Calculated properties

Within DFT (r2SCAN), the (110) surface plane of CdHgTe₂ (I4̄2d, no. 122) (slab thickness = 11.5 Å) is found to have an electron affinity of 4.15 eV.
The (010) surface plane of KNaC₂ (Pnma, no. 62) (slab thickness = 10.9 Å) was studied in r2SCAN+D3(BJ)-ATM, where its electron affinity equals 0.75 eV.
Within PBEsol+D3(BJ), the (110) surface plane of Hg₂STe (I4̄2d, no. 122) (slab thickness = 6.6 Å) is found to have an electron affinity of 4.34 eV.
A sheet of Sc2Se3 (P-3m1) (2 layers) was studied in DFT-LDA, where its electron affinity equals 5.11 eV.
The (010) surface of CaMg5Se6 (C2/m) (5.9 Å film) was studied in DFT (r2SCAN), where its electron affinity equals 4.34 eV.
Within DFT (r2SCAN), the (112̄0) surface plane of CaAgF₃ (R3c, no. 161) (slab thickness = 8.9 Å) is found to have an electron affinity of 3.22 eV.
Within DFT-LDA, the (10-10) surface of Pb2Sn4S3Se3 (P-3m1) (10.8 Å film) is found to have an electron affinity of 4.48 eV.
Within rev-vdW-DF2, the (100) surface plane of RuPS (P2₁/c, no. 14) (slab thickness = 10.7 Å) is found to have an electron affinity of 5.00 eV.